First-principles data

compound	symmetry	system	method	remark	result
Si₂N₂O	Cmc2₁	Hᵢ-O_N pair, charge -1, spin 1/2, about C1 symmetry, nucleus: N with 3 Si at 1.72 to 1.81 Å, 3.58 Å from the atom with the most spin	DD-PBE0 on HSE06 geometries	this charge is never the stable one	isotropic ¹⁴N hfcc 13.9 MHz; ¹⁴N dipolar HFCC A_dip (A∥ = A_iso + 2A_dip) 0.82 MHz; ¹⁴N quadrupole coupling constant e²qQ/h -2.47 MHz; N↑ − N↓ in the atom's Voronoi cell 0.029 electrons
beta-Si₃N₄	P6₃/m	N_Si center, charge 0, spin 1/2, about C1 symmetry, nucleus: N with 3 N at 1.41 to 1.44 Å, part of the defect and with the most spin	DD-PBE0 on HSE06 geometries	-	isotropic ¹⁴N hfcc 117 MHz; ¹⁴N dipolar HFCC A_dip (A∥ = A_iso + 2A_dip) 29.6 MHz; ¹⁴N quadrupole coupling constant e²qQ/h -5.48 MHz; N↑ − N↓ in the atom's Voronoi cell 0.462 electrons
GaN	-	V_Ga-Al_Ga pair, charge -2, spin 1/2, about C1 symmetry, nucleus: N with 4 Ga at 1.95 to 1.97 Å, 2.97 Å from the atom with the most spin	DD-PBE0 on HSE06 geometries	-	isotropic ¹⁴N hfcc 4.71 MHz; ¹⁴N dipolar HFCC A_dip (A∥ = A_iso + 2A_dip) 2.04 MHz; ¹⁴N quadrupole coupling constant e²qQ/h -0.08 MHz; N↑ − N↓ in the atom's Voronoi cell 0.036 electrons
AlN	-	V_N-V_Al pair, charge -1, spin 1/2, about Cs symmetry, nucleus: N with 4 Al at 1.84 to 1.93 Å, 3.13 Å from the atom with the most spin, mean of 2 alike	DD-PBE0 on HSE06 geometries	-	isotropic ¹⁴N hfcc 6.12 MHz; ¹⁴N dipolar HFCC A_dip (A∥ = A_iso + 2A_dip) 1.56 MHz; ¹⁴N quadrupole coupling constant e²qQ/h 0.45 MHz; N↑ − N↓ in the atom's Voronoi cell 0.030 electrons
BN	F-43m	V_N-V_B pair, charge +2, spin 1, about C3v symmetry, nucleus: N with 3 B at 1.52 to 1.53 Å, with the most spin, mean of 3 alike	HSE06 hybrid DFT	-	isotropic ¹⁴N hfcc 26.9 MHz; ¹⁴N dipolar HFCC A_dip (A∥ = A_iso + 2A_dip) 14.6 MHz; ¹⁴N quadrupole coupling constant e²qQ/h 1.89 MHz; quadrupole asymmetry parameter 0.12; N↑ − N↓ in the atom's Voronoi cell 0.545 electrons; site-projected net spin of s character (PAW sphere) 0.026 electrons
4H-SiC	P6₃mc	Nᵢ-Nᵢ pair, 4H polytype, charge -1, spin 1/2, about C1 symmetry, nucleus: N with 1 C at 1.40 Å and 2 Si at 1.68 to 1.76 Å, part of the defect, 2.17 Å from the atom with the most spin	r²SCAN on HSE06 geometries	this charge is never the stable one; in a test radical the isotropic part was over 25% off the all-electron value	isotropic ¹⁴N hfcc 3.70 MHz; ¹⁴N dipolar HFCC A_dip (A∥ = A_iso + 2A_dip) 4.04 MHz